Calculated properties

Q: What does transition-state theory with Eckart tunneling on ωB97M-V//ωB97X-D3(BJ) give for the abstraction WO$_{2}$Cl$_{2}$(g) + GeH$_{3}$(g) → WO$_{2}$Cl(g) + GeH$_{3}$Cl(g) (remark: not checked against measurements; strong spin-orbit coupling is left out)?
A: The log₁₀ reaction probability per collision (100 °C, high-pressure limit) is -6.1, the log₁₀ reaction probability per collision (200 °C, high-pressure limit) is -5.7, the log₁₀ reaction probability per collision (300 °C, high-pressure limit) is -5.4 and the log₁₀ reaction probability per collision (400 °C, high-pressure limit) is -5.2.